{"formula": "VCr2Ge", "sg": "Fm-3m", "xc": "r2SCAN", "largest local moment [μ_B]": 2.15, "magnetisation μ_0M [T]": 0.67, "magnitude of the spin polarisation of the Fermi-level density of states [%]": 93}
{"formula": "CoBe6B2", "sg": "P-62m", "xc": "r2SCAN", "remark": "the magnetic order is undecided", "largest local moment [μ_B]": 1.10, "magnetisation μ_0M [T]": 0.00, "magnitude of the spin polarisation of the Fermi-level density of states [%]": 0.00, "min(E_non-FM) − E_FM [meV per magnetic atom]": -1.3}
{"formula": "La3SiO", "sg": "Pnma", "xc": "r2SCAN", "remark": "the magnetic order is undecided", "largest local moment [μ_B]": 0.10, "magnetisation μ_0M [T]": 0.08, "magnitude of the spin polarisation of the Fermi-level density of states [%]": 6}
{"formula": "Li2CrF4", "sg": "C2/m", "xc": "r²SCAN+U", "largest local moment [μ_B]": 3.04, "magnetisation μ_0M [T]": 0.00, "min(E_non-FM) − E_FM [meV per magnetic atom]": -37}